DFT results

When orthorhombic BaMg₅In₇ (space group Imm2, #44) is calculated with r²SCAN, the real permittivity ε′ at 633 nm is -18 and the imaginary permittivity ε″ at 633 nm is 28.

When tetragonal CuInSe₂ (space group P4̄m2, #115) is calculated with r²SCAN+rVV10, the real permittivity ε′ at 633 nm is 7.9 and the imaginary permittivity ε″ at 633 nm is 6.0.

When tetragonal Ba₂ScPd₃As₄ (space group P4̄m2, #115) is calculated with r²SCAN, the real permittivity ε′ at 633 nm is 5.4 and the imaginary permittivity ε″ at 633 nm is 8.5.

We ran r²SCAN on tetragonal Sc₂ZrAlN (space group P4/mmm, #123) and found that its real permittivity ε′ at 633 nm is 17 and its imaginary permittivity ε″ at 633 nm is 25.

We ran r²SCAN on cubic YScPdZn (space group F4̄3m, #216) and found that its real permittivity ε′ at 633 nm is -4.7 and its imaginary permittivity ε″ at 633 nm is 7.7.

When Cu4Au2Al (space group Cmmm) is calculated with r²SCAN, the real permittivity ε′ at 633 nm is -15 and the imaginary permittivity ε″ at 633 nm is 12.

We ran r²SCAN on AuInSn (space group F-43m) and found that its real permittivity ε′ at 633 nm is -21 and its imaginary permittivity ε″ at 633 nm is 39.

When orthorhombic Sc₄HfN₅ (space group Immm, #71) is calculated with r²SCAN, the real permittivity ε′ at 633 nm is 2.5 and the imaginary permittivity ε″ at 633 nm is 0.35.